Simulation summary

Compound; Space group; System; Method; Remark; Result
TaNb2W3; Amm2; -; MS-PBEl; -; cell volume per atom 16.6 Å^3/atom
In2S2Se; Immm; cell parameters taken from Sc2S2Se; DFT (PBEsol); -; calculated band gap E_g 0.28 eV
In3GaTeS3; Pm; under biaxial strain of +1% in the (001) plane; DFT (PBEsol); without LO-TO splitting; maximum zone-center phonon frequency (no LO-TO splitting) 324 cm-1
ZrIrCoAl; F-43m; -; hybrid DFT (HSE06); -; heat of formation -0.98 eV atom⁻¹
NaCl-type CrC; -; -; DFT (r2SCAN); doubtful; maximum zone-centre phonon frequency ω_max of the modelled cell 586.4 cm-1
In4Sn4BiSb3; P-43m; -; r2SCAN+rVV10+SOC; doubtful; near-Fermi-level density of states (DOS, window half-width ≈ 0.4 eV) 0.461 states/eV per atom
Rh7In; Fm-3m; -; DFT (r2SCAN); -; cell volume per atom 14.3 Å^3/atom
Sn3GeO8; P-4m2; at 2.5 GPa; r2SCAN+SOC; -; cell volume per atom 12.6 Å^3/atom
TaO; R-3m; -; WC; -; "near-Fermi-level density of states (DOS, window half-width ≈ 0.2 eV) 0.427 states/eV per atom; mean carrier speed at the Fermi energy 7.768 10⁵ m/s"
TiNbGaC; P-3m1; -; DFT-LDA; -; heat of formation -0.74 eV atom⁻¹
Mg2SbH; P4/nmm; -; DFT (r2SCAN); -; near-Fermi-level density of states (DOS, window half-width ≈ 0.2 eV) 0.041 states/eV per atom
CdPbF6; R-3; -; HSE12s; doubtful: it relaxed to a cell whose proportions differ from the given one's by over 8%; cell volume per atom 18.4 Å^3/atom
Cd2SnGeP4; I-4; -; r2SCAN+rVV10; -; electron effective mass m* 0.09 mₑ
Sc2MnNi2Sn; P-3m1; cell parameters taken from Sc2MnRu2Sn; r2SCAN+rVV10; -; "near-Fermi-level density of states (DOS, window half-width ≈ 0.2 eV) 0.495 states/eV per atom; spin polarization P close to the Fermi level 12.34 %; highest spin magnetic moment among all atomic sites 4.119 Bohr magnetons"
Mn2Fe2HfZrSi4; C222; -; DFT (PBEsol); -; calculated band gap E_g 0.00 eV
Cs2NaRhCl6; Fm-3m; -; DFT (PBEsol); -; heat of formation -1.50 eV atom⁻¹